Calculated properties

Ag2Ge3Li3 (space group Pn-3m, no. 224), holes | HSE06+SOC | Seebeck coefficient α for a doping density of 1e+18/cm³ at 600 K: -18 μV/K | Seebeck coefficient α for a doping density of 1e+19/cm³ at 600 K: -17 μV/K | Seebeck coefficient α for a doping density of 1e+20/cm³ at 600 K: -15 μV/K | Seebeck coefficient α for a doping density of 1e+21/cm³ at 600 K: 15 μV/K
RhSSn (space group P2_1/c, no. 14) | r²SCAN (remark: may be too low, without LO-TO splitting) | largest phonon frequency in the Brillouin zone: 392 cm⁻¹